Simulation summary

Compound; Symmetry; System; Method; Remark; Result; experiment
cadmium cobalt fluoride CdCoF4; Cmmm, No. 65; spins antiparallel between neighbouring (110) planes; rSCAN; -; largest atomic spin magnetic moment 2.760 μB; -
Na2Cr2O3F2; C2/m, No. 12; -; PBE+U; -; largest atomic spin magnetic moment 2.920 μB; -
aluminum bismuth iron oxide AlBiFe2O6; R3, No. 146; -; mBJ; -; largest atomic spin magnetic moment 4.023 μB; -
AgCo2AsO4; Pmn2_1, No. 31; -; r2SCAN meta-GGA; -; largest atomic spin magnetic moment 2.550 μB; -
barium strontium manganese oxide Ba3SrMn4O12; P-3m1, No. 164; -; DFT (PBE); not the ground state; largest atomic spin magnetic moment 2.682 μB; -
sodium chromium selenide NaCrSe2; R-3m, No. 166; +1.5% [0001]/[1-100] shear strain; SCAN; -; largest atomic spin magnetic moment 3.069 μB; unstrained NaCrSe2 (R-3m): ordered moment 2.3 μB (for Cr, neutron diffraction)
rutile-type NiF2; -; -; DFT (PBE); not the ground state; largest atomic spin magnetic moment 1.717 μB; ordered moment 2 μB (rutile, for Ni)
Ba2NiGe2O7; P2_12_12, No. 18; -; PBE+U; -; largest atomic spin magnetic moment 1.800 μB; -
Fe3MnSiO7; P6_3, No. 173; -; r2SCAN meta-GGA; -; largest atomic spin magnetic moment 3.660 μB; -
cobalt aluminum oxide CoAl2O4; Fd-3m, No. 227; (001) biaxial strain, ε = +1.2%; PBE+U; -; largest atomic spin magnetic moment 2.724 μB; unstrained CoAl2O4 (spinel, Fd-3m): ordered moment 1.9 μB (for Co, collinear, along [001])
iron indium oxide Fe2InO4; R-3m, No. 166; ferromagnetic configuration; DFT (PBEsol); -; largest atomic spin magnetic moment 3.812 μB; -
yttrium chromium fluoride YCrF7; P2_1, No. 4; -; PBE+U; -; largest atomic spin magnetic moment 2.020 μB; -
KCr3Mn4O12; Im-3; -; PBE+U; -; largest atomic spin magnetic moment 3.680 μB; -
strontium vanadium rhodium oxide Sr3VRhO6; R-3c, No. 167; -; PBE+U; -; largest atomic spin magnetic moment 1.880 μB; -
MnGeO3; R3c; -; DFT (PBE); -; largest atomic spin magnetic moment 4.289 μB; MnGeO3 (orthorhombic, Pbca): ordered moment 4.27 μB (for Mn, 1.1 K, Mn II site)
Heusler MnNi2Ge; Fm-3m; -; DFT (PBEsol); -; "largest atomic spin magnetic moment 3.222 μB; Hill-averaged shear modulus GH 29.32 GPa; E_VRH 83.57 GPa; Voigt-Reuss-Hill Poisson ratio ν_VRH 0.425"; -